Calculated properties

[r2SCAN+rVV10] uncovered (110) face of tungsten, surface W atom (bonded to 10 W, and to Si and Cl of the adsorbate; 0.1 Å above the adsorbate-free surface's top heavy atom) beside reacted SiCl2 (split into ClSi (on W) and Cl (on W)), at a coverage of 0.88/nm² (remark: other products may be lower): minimum W–W bond length = 2.71 angstrom, maximum W–W bond length = 3.33 angstrom, substrate–adsorbate bond distance d(W–Si) = 2.46 angstrom, substrate–adsorbate bond distance d(W–Cl) = 2.58 angstrom
[DFT (r2SCAN)] ferroelectric LiTaO3 [R3c, No. 161], Ni dopant on a Ta site: local magnetic moment on the Ni atom in charge state +2, within its PAW sphere = -0.04 Bohr magnetons, local magnetic moment on the Ni atom in charge state -2, within its PAW sphere = 0.91 Bohr magnetons, local magnetic moment on the Ni atom in charge state -3, within its PAW sphere = 1.66 Bohr magnetons
[HISS] 4H-SiC, Cl–H defect pair (Cl_C–H_i), at a cubic (k) C lattice site, total spin moment 0 μB in the +2 charge state and 1 μB in the +1 charge state (remark: from an extrapolated curve; such barriers missed their lab check, and real ones can be far lower): classical hole-capture energy barrier from the crossing of the configuration-coordinate curves, initial charge +1 = 1.66 eV
[DLPNO-CCSD(T)/CBS//B3LYP-D4 plus ωB97M-V/SMD solvation] cleavage of the Si–Si bond in the Si cluster model SiH2(SiH3)-SiH3 by aqueous F⁻, associative pathway, 4 additional explicit waters, etchant concentration 1 mol/L (remark: this method missed its lab check): G_rel of the reactant complex (RC) at 25 °C, with the infinitely separated reactants set to zero = 33.3 kJ mol⁻¹, first transition-state free energy referenced to the reactants at infinite separation (silicon–fluorine bond formation, 25 °C) = 74.1 kJ mol⁻¹, relative Gibbs energy of intermediate 1 (adduct, 25 °C, separated reactants = 0) = 60.9 kJ mol⁻¹, Gibbs energy of the second transition state relative to the separated reactants (Si-O forms and Si-Si breaks, 25 °C) = 109.3 kJ/mol, Gibbs energy of the 2nd intermediate with respect to the infinitely separated reactants at 25 °C (bond ruptured, new group attached to the centre) = 100.4 kJ mol⁻¹, G_rel of the 3rd TS (2 H transfers, T = 25 °C, separated reactants as reference) = 120.3 kJ mol⁻¹
[RPBE//rev-vdW-DF2] reaction Ti(N(CH3)2)3(Cp)* → Ti(CH3NCH2)(N(CH3)2)2(Cp)* + H* on Si-terminated C54-TiSi2(111) precovered with 8.8 Cl per nm², A = 1.82 nm² (remark: the surface itself rearranges; counts from the reactant's rearranged layer; may include a further rebuilding of the surface; any barrier to entering the layer is left out; only an estimate, as no saddle converged): TS energy vs. gas-phase reactant = 1.34 eV
[r2SCAN+rVV10] initially bare Al(100), after adsorbing 12.6 Br per nm², 1.27 nm² cell (remark: a rebuilt layer, which a real surface needn't reach): back bonds broken per computational cell = 40
[optB86b-vdW on r2SCAN geometries] IrSi [Pnma], Pt migration by the vacancy mechanism, on Si's site, paired with a vacancy of Si, axes b < a < c (remark: the same calculation in r2SCAN missed its lab check; an upper bound): diffusion activation energy at constant vacancy concentration = 0.31 eV
[r2SCAN with a full core hole] amorphous InGaZnO4 with a low mass density of 5.24 g cm⁻³, O atom (neighbours Ga at 1.84 Å (which has 4 O), Ga at 1.84 Å (4 O), Zn at 2.02 Å (4 O)), sample 7, generated by quenching, no defect introduced, smeared by 1 eV, energy axis anchored to the peak position measured for ZnO (remark: such values missed their lab check; a learned potential made the glass): rising-edge energy at 0.25 Mb in the O K-edge absorption spectrum = 532.59 eV, O K-edge XAS centroid (528–548 eV) = 538.45 eV, energy position of peak 1 of 2 in the O K-edge X-ray absorption near-edge structure = 535.3 eV, energy of the 2nd of 2 maxima in the oxygen K-edge X-ray absorption spectrum = 546.6 eV
[r2SCAN ΔSCF] monoclinic HfO2(001) between Ti3AlC(001) electrodes, C atom (bonded to 5 Ti at 2.01 to 2.13 Å; 2.1 Å from the defect's centre; 2.0 Å into the electrode from the electrode's outer plane) at a Ti vacancy (in the electrode's outer plane) in a stack (remark: atoms' shifts narrowly missed their lab check; one small model of the interface; atoms move off their sites; the stack's own moments are left out): C 1s CLS vs. the same atom with the defect absent = -0.29 eV
[LAK on r2SCAN geometries] amorphous oxide of In and Zn in the atomic ratio 1:5, Zn atom (bonded to 4 O; 2.90 Å from the defect) at an O vacancy with one H 2.2 Å away (charge -1; as H on metal; the missing O was bonded to 4 Zn; the metals nearest to the vacant site are Zn at 1.6 Å, Zn at 1.6 Å, Zn at 1.9 Å, Zn at 2.3 Å and Zn at 3.4 Å) (remark: such values missed their lab check; a learned potential made the glass; it may ionize in a larger cell; metals trap two of the electrons, and in HSE06 such forms are almost never as stable as charge +1): ⁶⁷Zn quadrupole coupling constant (C_Q) = -17.0 MHz
[HSE06 ΔSCF on r2SCAN+rVV10 geometries] (101) surface of α-cristobalite SiO2 with OCH3 at a coverage of 4.9 nm⁻², surface C atom (bonded to 3 H, and to C of the adsorbate; 1.7 Å above the adsorbate-free surface's top heavy atom) beside reacted GaMe3 (split into C2H6Ga (on O) and C2H6 (with CH3 from the slab, with no bond to the surface)), at a coverage of 0.61/nm² (remark: its lab check passed, but had no case like this; other products may be lower): C 1s BE (vs. E_vac of the adsorbate-free surface, one-point calibration to experiment) = 289.63 eV
[DFT (r2SCAN)] interstitial H near the interfaces of the HfO2/SiO2 stack on Si(001), depth 1.4 Å in a-SiO2 from interface 1, top Si(001) face/SiO2, binds to 2 Si in charge state +1 and to 1 Si in charge state -1 (remark: one site in one model; its rebonding leaves an atom further out short of a bond; its depth differs with its charge; the same calculation in HSE06 missed its lab check): effective U for charge state 0 = 0.35 eV
[optB88-vdW//rev-vdW-DF2] the reaction CH3CH2OH* → CH3CHOH* + H* on Ru(0001) precovered with 11.8 F per nm², 1.02 nm² cell (remark: the same calculation in rev-vdW-DF2 missed its lab check on clean surfaces' barriers; includes a transfer of charge that depends on the cell, and is probably overstated): reverse E_a relative to isolated adsorbed products = 1.48 eV
[PBEsol at r2SCAN's lattice] ordered Hf0.5Zr0.5O2 [Pc, No. 7], N–Si defect pair (N_O–Si_Hf), orthorhombic (polar), (001) planes occupied alternately by Hf and Zr, defect charge -1, O site with CN = 4, C1 local symmetry: average distance between the defect Si atom and 2 neighboring O atoms = 1.654 angstrom, N–Si bond length at the defect = 1.686 angstrom
[rev-vdW-DF2] bare CoSi2(111), ending in a Si-Co-Si trilayer, ordered monolayer of the amine C12H27N (R-NH2 → RNH2*, R = dodecyl), 4.1 molecules per nm², 2 per cell (remark: not every molecule is bonded to the surface): tail gauche bond count = 0 per cell, mean number of adsorbate–substrate bonds = 0.5 per molecule, adsorbate–surface N–Si bond length = 1.96 angstrom
[hybrid DFT (HSE06)] α-Al2O3 [R-3c], Mg on Al's site next to N on O's site, in its lowest form at each charge (remark: not checked against measurements): (0/−) level relative to the valence band maximum = 1.92 eV, pressure dependence of the (0/-1) level above E_V, d(E_T − E_V)/dP = -2 meV/GPa, pressure coefficient of the depth of the (0/-1) charge transition level below the conduction band edge = 53 meV/GPa